| crystal | space group | system | functional | remark | result |
|---|---|---|---|---|---|
| Mg3Cd3Se4Te2 | P1, No. 1 | neutral V_Cd defect (site 2 of 3), supercell size: 24 atoms, reference: pure elements | vdW-DF2 | doubtful: it includes the strain energy of another functional's geometry | ΔEf 2.88 eV |
| MgC2 | P4_2/mnm, No. 136 | Rh_Mg defect, on 1 of 16 sublattice sites | DFT (LDA) | - | net magnetic moment of the simulation cell (spin only) 1 μB; highest spin magnetic moment among all atomic sites 0.579 μB |
| HfMoAs(10-10) slab | P-62m, No. 189 | film thickness 6.1 Å | WC | - | DOS within ~0.2 eV of EF 0.750 states/eV per atom |
| CaCo3V4O12 | Im-3, No. 204 | - | DFT-PBEsol | - | DOS within ~0.4 eV of EF 0.844 states/eV per atom; spin polarization around the Fermi energy -25.76 %; highest spin magnetic moment among all atomic sites 1.256 μB |